DFT results

r²SCAN predicts that Mn substituting for Co at the coincidence interface of Si-terminated CoSi2(111) with N-terminated wurtzite AlN(000-1) (substitutional at the Co site under greatest compression, 1.10 nm² per solute, 9:13 supercell matching, rotation 13.9°, in-plane strain in AlN of 0.7% and 0.7%) (remark: not checked against measurements; an idealized interface, with no sites tried inside the AlN) has a ΔE_seg from a substitutional site in bulk CoSi₂ (negative = attractive) of 0.03 eV.
r²SCAN gives Mn replacing Si at the coincidence-lattice interface between Ru(0001) and Si-terminated CoSi₂(111) (substituted for Si at a distance of 2.5 Å from the interface, solute areal density 1/(0.86 nm²), lattice-matched with 7:13 surface cells at a relative rotation of 5.2°, Ru lattice strained 2% and 2%) (remark: not checked against measurements; an idealized interface, with no sites tried inside the Ru) a ΔE_seg from a substitutional site in bulk CoSi₂ (negative = attractive) of -0.11 eV.